Simulation summary

SrAgGa₂Sn (space group Imm2, orthorhombic) by HISS → density of states N(E) averaged over approximately EF ± 0.2 eV 0.286 states/eV per atom
Cu₃AsS₄ (space group P4̄3m, cubic), -2% axial strain in the [110] direction by WC → density of states N(E) averaged over approximately EF ± 0.2 eV 0.337 states/eV per atom
BaIr2Si2 (space group I4/mmm), on the lattice of BaCo2Si2 by DFT (LDA) → density of states N(E) averaged over approximately EF ± 0.2 eV 0.333 states/eV per atom
In₃Te₄ (space group R3̄m, rhombohedral), +1.5% axial strain in the [11̄00] direction by rev-vdW-DF2 → density of states N(E) averaged over approximately EF ± 0.2 eV 0.228 states/eV per atom
RbZn₅ (space group P6/mmm, hexagonal) by DFT-PBEsol → density of states N(E) averaged over approximately EF ± 0.2 eV 0.419 states/eV per atom, Drude ħω_p (rms average over x, y and z) 6.177 eV, in-plane Drude plasma frequency 4.621 eV, c-axis unscreened plasma energy 8.471 eV, product of resistivity and electron mean free path, averaged over directions 11.21 10⁻¹⁶ Ω m², basal-plane resistivity scaling figure of merit (ρ0λ) 17.13 10⁻¹⁶ Ω m²
TiAl₃ (space group Pmmm, orthorhombic), at the lattice parameters of NiAl₃ by DFT-HSE06 → density of states N(E) averaged over approximately EF ± 0.2 eV 0.375 states/eV per atom, average Fermi velocity 4.371 10⁵ m/s
LaTaNi₂Ge₂ (space group P3̄m1, trigonal) by LAK → density of states N(E) averaged over approximately EF ± 0.2 eV 0.709 states/eV per atom
Sr₂CoO₃ (space group Immm, orthorhombic) by BEEF-vdW → density of states N(E) averaged over approximately EF ± 0.2 eV 0.426 states/eV per atom, degree of spin polarisation around EF -75.15 %, maximum site-projected spin moment 1.399 Bohr magnetons
Nb₃Co₂Ga₃ (space group P6̄2m, hexagonal) by DFT (LDA) → density of states N(E) averaged over approximately EF ± 0.2 eV 0.943 states/eV per atom, maximum site-projected spin moment 0.000 Bohr magnetons
La₂RhGa (space group P4/mmm, tetragonal) by TM → density of states N(E) averaged over approximately EF ± 0.2 eV 0.775 states/eV per atom, average Fermi velocity 4.119 10⁵ m/s
Zr₂PdSb₃ (space group P4̄m2, tetragonal) by DFT-HSE06 → density of states N(E) averaged over approximately EF ± 0.2 eV 0.369 states/eV per atom
VNiSi (space group Imma, orthorhombic), at the lattice parameters of NbNiSi by HISS → density of states N(E) averaged over approximately EF ± 0.2 eV 0.487 states/eV per atom
Ga₄PSb₃ (space group Cmmm, orthorhombic) by DFT-r2SCAN → density of states N(E) averaged over approximately EF ± 0.2 eV 0.494 states/eV per atom
NbVFe (space group Imma, orthorhombic), -2.4% equibiaxial strain in (010) by BLYP → density of states N(E) averaged over approximately EF ± 0.2 eV 1.211 states/eV per atom
PdSe₂ (space group P3̄m1, trigonal), at the lattice parameters of PdTe₂ by DFT (LDA) → density of states N(E) averaged over approximately EF ± 0.2 eV 0.499 states/eV per atom, average Fermi velocity 3.843 10⁵ m/s
Zr3In2Zn (space group P4/mmm) by DFT-r2SCAN → density of states N(E) averaged over approximately EF ± 0.2 eV 0.637 states/eV per atom, Drude ħω_p (rms average over x, y and z) 3.654 eV, in-plane Drude plasma frequency 4.265 eV, c-axis unscreened plasma energy 1.916 eV, product of resistivity and electron mean free path, averaged over directions 17.36 10⁻¹⁶ Ω m², basal-plane resistivity scaling figure of merit (ρ0λ) 12.70 10⁻¹⁶ Ω m²